a-GaZnO (Ga:Zn = 1:2), Zn atom (neighbours O at 2.00, 2.00, 2.02 and 2.36 Å; nearest metal Zn at 2.73 Å; 2.25 Å from the defect) with the most spin in its sphere at an O vacancy (charge +1; the missing O was bonded to 4 Zn; nearest metals Zn at 1.8 Å, Zn at 2.2 Å, Zn at 2.2 Å, Zn at 2.5 Å and Zn at 3.3 Å); LAK on r²SCAN geometries (remark: a learned potential made the glass; it may ionize in a larger cell; this form is never the stable one in HSE06); s-like net spin within the atom's PAW radius: 0.044 electrons; p contribution to the atom's net spin in its projector augmented-wave (PAW) sphere: 0.025 electrons; d contribution to the atomic spin moment inside the PAW sphere: 0.011 electrons
amorphous In-Ga-Zn-O (In:Ga:Zn = 5:1:6), O atom (neighbours Ga at 1.87 Å (which has 3 O), In at 2.23 Å (5 O), In at 2.29 Å (6 O), In at 2.32 Å (6 O); 2.68 Å from the defect) at an O vacancy (charge +1; the missing O was bonded to 2 In, 1 Ga and 1 Zn; nearest metals Ga at 1.8 Å, In at 2.0 Å, Zn at 2.4 Å, In at 2.7 Å and In at 3.6 Å); r²SCAN (remark: a learned potential made the glass; this form is never the stable one in HSE06); s-like net spin within the atom's PAW radius: 0.005 electrons; p contribution to the atom's net spin in its projector augmented-wave (PAW) sphere: 0.067 electrons
a-GaZnO (Ga:Zn = 2:1), O atom (neighbours Ga at 1.83 Å (which has 4 O), Ga at 1.84 Å (3 O), Zn at 2.07 Å (5 O); 3.01 Å from the defect) at an O vacancy (charge +1; the missing O was bonded to 3 Ga; nearest metals Ga at 1.8 Å, Ga at 1.8 Å, Ga at 2.6 Å, Ga at 3.5 Å and Ga at 3.5 Å); r²SCAN (remark: a learned potential made the glass; this form is never the stable one in HSE06); s-like net spin within the atom's PAW radius: 0.006 electrons; p contribution to the atom's net spin in its projector augmented-wave (PAW) sphere: 0.054 electrons
amorphous Ga2O3, Ga atom (neighbours O at 1.87, 1.87, 1.93, 1.96 and 2.09 Å; nearest metal Ga at 2.96 Å; 4.58 Å from the defect) at an O vacancy holding one H (charge 0; as H on metal; the missing O was bonded to 3 Ga; nearest metals Ga at 1.8 Å, Ga at 2.0 Å, Ga at 2.2 Å, Ga at 3.2 Å and Ga at 3.3 Å); r²SCAN (remark: a learned potential made the glass; this form is never the stable one in HSE06); s-like net spin within the atom's PAW radius: 0.002 electrons; p contribution to the atom's net spin in its projector augmented-wave (PAW) sphere: 0.000 electrons; d contribution to the atomic spin moment inside the PAW sphere: 0.001 electrons